1. a-In–Ga–Zn–O with cation ratio In:Ga:Zn = 2:1:1, O atom (bonded to 3 In and 1 Ga; 3.08 Å from the defect) at two interstitial H from a split H2 (charge 0; as one H on metal and a hydroxyl; the metals nearest to either H are In at 1.7 Å, Zn at 2.5 Å, Ga at 2.6 Å, In at 2.6 Å and Ga at 3.0 Å): r2SCAN (remark: not checked against measurements; a learned potential made the glass; the structure isn't a minimum in HSE06; with the core hole its sign may differ) O 1s BE shift (initial state only) vs. mean O BE of the defect-free film -0.20 eV, initial-state O 1s core-level shift (CLS) from the same atom's binding energy in the pristine structure 0.08 eV